Computed values

r2SCAN on HSE06 geometries run on monoclinic HfO2 (P21/c), F on O's site next to Nb on Hf's site, charge +1, spin 1/2, on the O site with 3 Hf at a mean 2.08 Å, about C1 symmetry, nucleus: Hf with 7 O at 2.04 to 2.25 Å, 3.37 Å from the atom with the most spin (remark: hardly checked against measurements for such a metal; the isotropic part lacks core polarization) finished: isotropic ¹⁷⁷Hf hyperfine coupling a = 18.2 MHz, axial ¹⁷⁷Hf hyperfine coupling b (A∥ = a + 2b) = 0.47 MHz
hybrid DFT (HSE06) run on α-quartz SiO2 (P3_221), complex of substitutional Ga on the Si site and Li in an interstitial position, ground-state structure at each charge state q (remark: the supercell may bias an open shell's anisotropy; not checked against measurements) finished: transition level above the valence band top at a hydrostatic volume change of -1.5% (+1/0) = 0.369 eV, transition level above the valence band top at a hydrostatic volume change of +1.5% (+1/0) = 0.348 eV, transition level above the valence band top at -2% biaxial strain in the (001) plane (+1/0) = 0.404 eV, transition level above the valence band top at +2% biaxial strain in the (001) plane (+1/0) = 0.316 eV, transition level above the valence band top at -1% strain under uniaxial stress along [100] in the most favourable orientation (+1/0) = 0.364 eV, transition level above the valence band top at +1% strain under uniaxial stress along [100] in the most favourable orientation (+1/0) = 0.341 eV